Calculated properties

r2SCAN+rVV10 predicts that the (001) surface of HfB12 (space group Fm-3m) (11.0 Å film) (remark: doubtful: it includes the strain energy of another functional's geometry) has a surface energy of 4.17 J/m². r2SCAN+rVV10 gives a (110)-oriented tetragonal RhNi4 surface (space group I4/m, #87) (11.9 Å film) (remark: doubtful: it includes the strain energy of another functional's geometry) a surface energy of 2.94 J/m². r2SCAN predicts that the (101) surface of BaScAs (space group P4/nmm) (15.9 Å film) has a density of states within about 0.2 eV of the Fermi level of 0.944 states/eV per atom. MS0 gives Sr substituting for Ba (SrBa) in cubic LiBa2RuO6 (space group Fm-3m, #225) (1 in 8) a density of states within about 0.4 eV of the Fermi level of 0.378 states/eV per atom, a spin polarisation near the Fermi level of 69.30 %, a net spin moment of the cell of 3.94 μB and a largest spin moment on one atom of 0.682 μB. HSE06 gives a sheet of NiNb2S4Se2 a work function of 5.53 eV. HSE06 predicts that triclinic Zr4Cd2O (space group P-1, #2) has a computed band gap of 0.00 eV. HISS predicts that a (010)-oriented orthorhombic Ca2PtP surface (space group Amm2, #38) (6.4 Å film) has a computed band gap of 0.00 eV. SevenNet-0 (machine-learned potential) gives a (10-10)-oriented trigonal BaV2CoO8 surface (space group P-3, #147) (13.4 Å film) a surface energy of 0.39 J/m². PBEsol gives hexagonal BaPtTe (space group P6_3/mmc, #194) an elastic constant C44 of 26.98 GPa, a Poisson's ratio (Hill average) of 0.309, a longitudinal speed of sound in a polycrystal of 3.359 km/s, a transverse speed of sound in a polycrystal of 1.767 km/s and an elastic Debye temperature of 193.5 K. r2SCAN predicts that a neutral Co-on-Se antisite in Ti6CoSe2 (space group P31m) (27-atom cell) has a density of states within about 0.4 eV of the Fermi level of 0.897 states/eV per atom. r2SCAN gives Ge substituting for Si (GeSi) (site 1 of 2) in tetragonal MoSi7C8 (space group I-4m2, #119) (1 in 14) a density of states within about 0.4 eV of the Fermi level of 0.069 states/eV per atom, a spin polarisation near the Fermi level of 49.34 %, a net spin moment of the cell of 3.961 μB and a largest spin moment on one atom of 1.100 μB. HSE06 gives a (010)-oriented triclinic KBr3 surface (space group P-1, #2) (12.3 Å film) a computed smallest direct gap of 1.829 eV. optB88-vdW predicts that a (11-20)-oriented rhombohedral PtAuAg2 surface (space group R-3m, #166) (5.6 Å film) has a work function of 4.52 eV. PBEsol predicts that tetragonal La2Zn2AsSbO2 (space group P4mm, #99) has a shear modulus (Hill average) of 33.60 GPa, a Young's modulus (Hill average) of 87.04 GPa, an elastic constant C11 of 156.8 GPa, an elastic constant C12 of 40.95 GPa and an elastic constant C13 of 44.63 GPa. PBEsol gives rhombohedral Mg2Pd4AuBi (space group R-3m, #166) a volume of 16.7 Å³ per atom. PBEsol gives hexagonal PdAg3 (space group P6_3/mmc, #194) a formation energy of -0.04 eV per atom. v2-sregTM gives rhombohedral Ta3V3CrGa (space group R3, #146) a density of states within about 0.4 eV of the Fermi level of 1.027 states/eV per atom. HSE06 gives Se substituting for S (SeS) (next to 1 Cd and 3 Hg) in rhombohedral MgCdHg3S5 (space group R3m, #160) (1 in 20) a substitution energy of -0.02 eV. r2SCAN gives tetragonal ScTiCo8Au2 (space group P-4m2, #115) (remark: doubtful) a density of states within about 0.4 eV of the Fermi level of 0.880 states/eV per atom, a spin polarisation near the Fermi level of -55.21 %, a largest spin moment on one atom of 1.771 μB and an energy of mixing from TiCo4Au and ScCo4Au in the F-43m structure of -3.788 meV/atom. AM05 gives Sc substituting for Sr (ScSr) in cubic perovskite SrSiO3 (1 in 8) (remark: doubtful) a net spin moment of the cell of 0.480 μB and a largest spin moment on one atom of 0.396 μB. N12-SX predicts that monoclinic Mg3SSe2 (space group Cc, #9) has a computed band gap of 4.11 eV. SevenNet-0 (machine-learned potential) gives orthorhombic SrPb3Sb2O (space group Imm2, #44) (remark: doubtful: it relaxed to a cell whose proportions differ from the given one's by over 8%) a highest zone-centre vibration of the computed cell of 280.2 cm⁻¹ and an energy of mixing from Sr4Sb2O and Pb4Sb2O in the I4mm structure of -72.40 meV/atom. SevenNet-0 (machine-learned potential) gives a (100)-oriented tetragonal BaAg2Bi2 surface (space group P4/nmm, #129) (4.9 Å film) a surface energy of 0.30 J/m². PBEsol gives a (110)-oriented tetragonal Co5InAl4 surface (space group P4/mmm, #123) (6.0 Å film) a surface energy of 2.20 J/m².